Computed values

Compound  System  Functional  Remark  ¹⁷O quadrupole coupling C_Q (eQV_zz/h) [MHz]
amorphous InGaZnO4  O atom (bonded to 2 In and 1 Ga; 2.73 Å from the defect) at interstitial H (charge +1; as a hydroxyl; nearest metals In at 2.4 Å, Zn at 2.5 Å, Zn at 2.6 Å, In at 2.6 Å and Ga at 2.7 Å)  LAK on r2SCAN geometries  such values missed their lab check; a learned potential made the glass  3.03